PBEsol predicts that a single Re adatom on bare RuO2(110) (including any reaction with the surface) (remark: the same calculation in r2SCAN+rVV10 missed its lab check; it reacts with the surface, and a lower structure may well be missing; the slab's magnetism may be an artefact) has an E_bind vs. free atom (> 0 if bound) of 7.85 eV. r2SCAN+rVV10 predicts that a single Pd adatom on a MoTe2 monolayer (not reacted with the substrate) (remark: this method missed its lab check) has an E_bind vs. free atom (> 0 if bound) of 2.87 eV. PBEsol predicts that an adsorbed Nb monomer on TiN(111) with a full NH overlayer that continues the N sublattice (not reacted with the substrate) (remark: the same calculation in r2SCAN+rVV10 missed its lab check; rests on an intact structure that is metastable against reacting with the surface; the program warned about an electronic state; an idealized termination) has an E_bind vs. free atom (> 0 if bound) of 5.75 eV. r2SCAN+rVV10 predicts that a single Al adatom on bare RuAl(110) (unreacted with the surface) (remark: this method missed its lab check; the program warned about an electronic state; the slab's magnetism may be an artefact) has an E_bind vs. free atom (> 0 if bound) of 4.54 eV.